DFT results

r2SCAN+D4 gives AcCl3 (P63/m) a lowest optical phonon at the zone centre (negative if imaginary) of 65.96 cm⁻¹, a mean electronic relative permittivity of 3.263, a long-wavelength refractive index (mean over directions) of 1.806 and a birefringence (extraordinary less ordinary index) of 0.062.

PET-OMat-S (machine-learned potential) gives rhombohedral WNb2Ta2P5 (R-3m, #166) a lowest optical phonon at the zone centre (negative if imaginary) of -35.88 cm⁻¹.

PET-MAD-S 1.6 (machine-learned potential) gives In2PSb (R3m) a lowest optical phonon at the zone centre (negative if imaginary) of 43.39 cm⁻¹.

PET-OMat-S (machine-learned potential) predicts that In2B3Al3N8 (Pm) has a lowest optical phonon at the zone centre (negative if imaginary) of -361.9 cm⁻¹.

PBE predicts that orthorhombic TiBaO3 (-1.2% (100) biaxial strain) has a lowest optical phonon at the zone centre (negative if imaginary) of -146.0 cm⁻¹.

PET-OMat-S (machine-learned potential) predicts that trigonal GeSi3 (P3m1, #156) (+2.4% biaxial strain parallel to (0001), zero out-of-plane strain) has a lowest optical phonon at the zone centre (negative if imaginary) of 97.67 cm⁻¹.

RPBE gives perovskite KNiF3 (Pm-3m) (+1.6% biaxial strain in the (001) plane) (remark: doubtful) a lowest optical phonon at the zone centre (negative if imaginary) of 115.8 cm⁻¹.

PBE gives rhombohedral Al2GaScO6 (R3, #146) a lowest optical phonon at the zone centre (negative if imaginary) of 183.3 cm⁻¹, a mean electronic relative permittivity of 3.992, a long-wavelength refractive index (mean over directions) of 1.998 and a birefringence (extraordinary less ordinary index) of -0.047.

PBE predicts that tetragonal Cs2Mg2SbBi (P4mm, #99) has a lowest optical phonon at the zone centre (negative if imaginary) of 47.29 cm⁻¹.

PBE+D3(BJ) predicts that trigonal GaIn3S4 (P3m1, #156) has a lowest optical phonon at the zone centre (negative if imaginary) of 23.28 cm⁻¹.

SevenNet-0 (machine-learned potential) gives triclinic Hg5CdS6 (P1, #1) a lowest optical phonon at the zone centre (negative if imaginary) of 21.66 cm⁻¹.

PBEsol predicts that cubic ZrSi5N8 (F-43m, #216) has a lowest optical phonon at the zone centre (negative if imaginary) of 226.8 cm⁻¹, a mean electronic relative permittivity of 6.422, a long-wavelength refractive index (mean over directions) of 2.534 and a birefringence (extraordinary less ordinary index) of 0.000.